VMoTa₃Se₁₀ [R3m, rhombohedral] was studied in r2SCAN+rVV10, where its density of states N(E) averaged over approximately EF ± 0.4 eV equals 0.316 states/eV per atom and its maximum atom-resolved spin moment equals 1.170 μB.